Calculations on Cu substituting for Sn in Pb3SnO4 (P4mm) (1 in 4) with LDA+U yield a net magnetic moment of the simulation cell (spin only) of 1 μB and a highest spin magnetic moment among all atomic sites of 0.591 μB.